Computed values

We ran scalar-relativistic PBE0 on a pair of neutral He and In atoms in vacuum (lowest electronic state found, head-on collision, by centre-of-mass energy) (remark: not checked against measurements) and found that its turning-point distance for a collision energy of 1000 eV is 0.2808 Å and its turning-point distance for a collision energy of 3000 eV is 0.1587 Å.

When an O atom (bonded to 1 In, 1 Ga and 1 Zn; 3.53 Å from the defect) at interstitial H (charge -1; as H on metal; nearest metals Zn at 1.7 Å, Zn at 1.9 Å, Zn at 2.1 Å, Ga at 2.7 Å and Zn at 2.7 Å) in reduced-density amorphous InGaZnO$_4$ (ρ = 5.53 g cm⁻³) is calculated with LAK on r2SCAN geometries (remark: such values missed their lab check; a learned potential made the glass; usually not the lowest form at this charge), the NQCC C_Q for ¹⁷O is 4.07 MHz.